Ge4 Ir3 Pt1 Y2 (space group P4̄m2) by r2SCAN meta-GGA → resistivity times mean free path along worst axis 65.4 ×10⁻¹⁶ Ω m²
CaY2Ag2 (space group P4/mbm) by r2SCAN meta-GGA → mean interband ε2 from 800 to 2500 nm 38
Sc2PdAl6 (space group P-3m1) by r2SCAN meta-GGA → permittivity at 633 nm (ε1) -3.6, permittivity at 633 nm (ε2) 23
Fe1 Mn1 Sb1 (space group Pnma) by r2SCAN meta-GGA → mean Bader charge (Mn) 0.66 e, mean Bader charge (Fe) 0.01 e, mean Bader charge (Sb) -0.68 e
B2 Ru3 U1 (space group P6/mmm) by r2SCAN meta-GGA → sizes of spin moments (with spin-orbit coupling, U) 1.39 μB, sizes of spin moments (with spin-orbit coupling, Ru) 0.15 μB, net spin moment (with spin-orbit coupling) 1.14 μB per formula unit
Pb2InNpBr8 (space group P2/m) by r²SCAN+rVV10 → nearest neighbours (Np–Br) 2.89 Å, nearest neighbours (Pb–Br) 2.94 Å, nearest neighbours (In–Br) 3.17 Å
As1 Ni2 (space group P4/nmm) by r2SCAN meta-GGA → permittivity at 633 nm (ε1) -3.7, permittivity at 633 nm (ε2) 16
Ag3 Au4 Pt1 (space group I4/mmm) by r2SCAN meta-GGA → resistivity times mean free path along worst axis 11.7 ×10⁻¹⁶ Ω m²
Br2 Cl5 Pb2 Rb3 (space group I4/mmm) by r²SCAN+rVV10 → energy above hull 65 meV/atom, cohesive energy 3.25 eV/atom, density 3.82 g/cm³, formation energy with spin-orbit coupling -1.684 eV/atom
Bi1 K3 Pm2 Se6 (space group C2/m) by r²SCAN+rVV10 → mean electron mass 0.82 m_e
Na5 O6 Re1 (space group C2/m) by r²SCAN shifted to the HSE06 gap → refractive index at 589 nm (along b) 2.08, refractive index at 589 nm (at 52° from a) 2.08, refractive index at 589 nm (at 32° from c) 2.11
F3 K1 O3 Rb2 W1 (space group Fmm2) by r2SCAN meta-GGA → nearest neighbours (W–O) 1.76 Å, nearest neighbours (W–F) 1.98 Å, nearest neighbours (K–F) 2.51 Å, nearest neighbours (Rb–O) 3.00 Å
Ga2 In1 Sn4 (space group Cmmm) by r2SCAN meta-GGA → permittivity at 633 nm (ε1) -36, permittivity at 633 nm (ε2) 25
K2TcO4 (space group C2/m) by r2SCAN meta-GGA → energy above hull 0.0 meV/atom, cohesive energy 4.61 eV/atom, density 3.17 g/cm³
TaPtGe (space group Pnma) by r2SCAN meta-GGA → nearest neighbours (Pt–Ge) 2.42 Å, nearest neighbours (Ta–Ge) 2.72 Å
Cu1 Ga4 Ni1 Sc2 (space group Amm2) by r2SCAN meta-GGA → field gradient Vzz (Ni) 3.35 ×10²¹ V/m², field gradient's asymmetry (Ni) 0.80, quadrupole coupling size (Ni) 13.1 MHz, highest NQR line (Ni) 7.24 MHz, field gradient Vzz (Cu) 2.55 ×10²¹ V/m², field gradient's asymmetry (Cu) 0.10